Simulation summary

Within MACE-MPA-0+D3(BJ) (machine-learned potential), the lutetium sulfide LuS2 (C2/m) is found to have a shear modulus (Hill average) of 32.20 GPa, a Young's modulus (Hill average) of 85.88 GPa, a Poisson's ratio (Hill average) of 0.334, a longitudinal speed of sound in a polycrystal of 4.536 km/s, a transverse speed of sound in a polycrystal of 2.268 km/s and an elastic Debye temperature of 273.9 K.